SevenNet-l3i5 (machine-learned potential) gives Co4RuSi5 [P4/m, no. 83] (remark: doubtful: it relaxed to a cell whose proportions differ from the given one's by over 8%) a ΔE_f of -0.43 eV atom⁻¹.
LDA predicts that Pt3CuAl4 [Pmmm, no. 47] (remark: doubtful: it includes the strain energy of another functional's geometry) has a ΔE_f of -0.78 eV atom⁻¹.